Crystal & Space group & Case & Functional & Remark & Result \\
\hline
ordered In$_{0.125}$Al$_{0.875}$N & Cm, no. 8 & potassium atom occupying an aluminum lattice site, an ordered alloy, on the 2a site with 4 N neighbours at a mean 1.91 Å & r²SCAN & - & Bader charge of the K atom in charge state -2 0.69 e \\
a-SiO$_2$ with 4.1 OH/nm² & - & etch step (*O)2SiF(OH) + HCl(g) → (*O)2SiClF + H2O(g) (HCl replacing OH), at a site where one Si atom starts bonded to F at 1.59, O at 1.59, O at 1.61, O at 1.63 Å, 1.45 nm² cell & HSE06-D3(BJ)//r2SCAN+rVV10 & r2SCAN+rVV10 missed its lab check on barriers; one patch of a glass that a learned potential made; one site of one small amorphous model; the reference surface relaxed to a lower form; the surface is metastable, as it has a lower form & forward activation barrier starting from the adsorbed reactant 0.80 eV; ΔE$_{TS}$ (relative to the separated reactants) 0.45 eV; backward barrier from the adsorbed product state 0.67 eV; E$_a$,overall (largest rise from any state to a later one, incl. desorption) 0.80 eV \\
aqueous conversion of [Sr(C5H7O2)(H2O)6]⁺ (dodecahedral, singlet, ligand bound by 2 carbonyl O) to [Sr(C5H7O2)(H2O)5]⁺ (pentagonal bipyramidal, singlet, ligand bound by 2 carbonyl O) & - & balanced by liquid water; ligand, in any protonation state: acetylacetonate & ωB97M-V/SMD//B3LYP-D4 with no outer waters & not checked against measurements & standard ΔG at 25 °C 5.8 kJ/mol \\
CH$_3$CHNCH$_3$ adsorbed on RhAl(110) exposing both Al and Rh atoms & - & - & rev-vdW-DF2 & - & minimum adsorbate–surface C–Rh distance 2.16 angstrom; minimum adsorbate–surface N–Al distance 1.93 angstrom; minimum adsorbate–surface N–Rh distance 2.24 angstrom; d(C–C) in the adsorbate 1.52 angstrom; max. C-N bond length (adsorbate) 1.47 angstrom \\
AlNi & Pm$\bar{3}$m, no. 221 & freestanding 0.43 nm thick membrane with (100) surface orientation, made, 3 atomic layers, both faces Al-terminated & RPBE on rescaled r2SCAN geometries & not checked against measurements & E − E$_{bulk}$ per atom (0 K, μ of excess atoms set to that of metallic Al) 0.431 eV atom⁻¹; surface energy per nominal area at 0 K (excess atoms referenced to Al metal) 1.22 J/m^2 \\
Co native oxide surface model: wurtzite CoO(0001), 5.7 OH/nm², all bridging & - & reaction [C6H6N]* + HfCl4 → Cl* + [C6H6N]HfCl3* at a full inhibitor layer of aniline (bound by aniline + OH* → C6H6N* + H2O; 3.6 per nm²), less one molecule per cell,, 1.40 nm² cell, gas at 10 Pa & transition-state theory on HSE06-D3(BJ)//r2SCAN+rVV10 & not checked against measurements; no saddle was found; the product can fall back, so it assumes a further step that takes 1 s; the products lie above the transition state; with estimated vibrations & lg(r$_{net}$ / s⁻¹) per site, competing pathways excluded, T = 150 °C -4.6; lg(r$_{net}$ / s⁻¹) per site, competing pathways excluded, T = 250 °C -3.5; lg(r$_{net}$ / s⁻¹) per site, competing pathways excluded, T = 350 °C -2.7 \\
amorphous In-Ga-Zn oxide (In:Ga:Zn = 1:3:2) & - & O atom (bonded to 1 In, 1 Ga and 1 Zn; 3.08 Å from the defect) at an O vacancy holding one H (charge +1; as H on metal; the missing O was bonded to 1 In and 2 Ga; nearest metals Ga at 1.9 Å, Ga at 1.9 Å, In at 2.7 Å, Zn at 3.4 Å and In at 3.5 Å) & r²SCAN & not checked against measurements; a learned potential made the glass; without the cell's charged background, about 0.2 eV higher per unit of positive charge; with the core hole its sign may differ & initial-state chemical shift of the O 1s binding energy from its mean in the defect-free film 0.24 eV; ΔE$_B$(O 1s, initial state) with respect to the same site in the defect-free cell 0.11 eV \\
a free-standing (111) film of 5 cation layers cut from rhombohedral (R3) HfO2 & - & indexed on a 5.1 × 5.1 × 5.1 Å cell, with 4 H2O taken up on each face per 44 Å² cell, faces named by its polarization as cut & r2SCAN+rVV10 & not checked against measurements; the film left that phase as it relaxed, and what it became depends on the search & surface excess energy per unit area relative to the parent crystal and gaseous H$_2$O at 0 K, averaged over both sides -0.563 J/m^2; energy above the monoclinic bulk (space group P21/c), with H$_2$O referenced to the free molecule at 0 K 34.4 meV per cation \\
the reaction CH3OH* + O* → CH3O* + OH* on Mo(111) & - & - & RPBE//rev-vdW-DF2 & a lower minimum lies just before the saddle; the top lies below the separated reactants or products & E$_a$ relative to separately adsorbed reactants -0.37 eV \\
the (20-23) twin boundary in WC-type WC & - & - & LAK + Landauer transport & the same calculation in r2SCAN missed its lab check on pure metals' clean boundaries & ASR (area-specific resistance) 5.99 fΩ m²; average probability of electron reflection 55.5 %; area-normalized Landauer conductance 0.09270 ×10¹⁵ S/m² \\
chlorine-terminated silicon (100)-(2×1) with singly capped dimer atoms and 6.8 × 10¹⁴ cm⁻² of fluorine in place of chlorine & - & recoil ejection of F from the surface, kick along the outward normal to the F atom, which has 1 F-Si bond to the surface and is outermost, 1.18 nm² cell at 0 K & r²SCAN & - & bond length d_F–Si to the substrate before the impulse 1.61 angstrom; initial Bader charge of the F recoil atom -0.85 e \\
amorphous InZnO_x (In/Zn = 2/1) & - & H atom (neighbours In at 1.83 Å (which has 5 O), In at 2.14 Å (4 O); nearest O at 2.46 and 2.69 Å) at an O vacancy holding two H (charge +2; as one H on metal and a hydroxyl; the missing O was bonded to 4 In; nearest metals In at 2.1 Å, In at 2.2 Å, In at 2.7 Å, In at 3.1 Å and In at 3.5 Å) & LAK on r2SCAN geometries & such values missed their lab check, which had only other elements; a learned potential made the glass & ²H QCC (C_Q) 0.055 MHz; electric field gradient asymmetry parameter 0.16 \\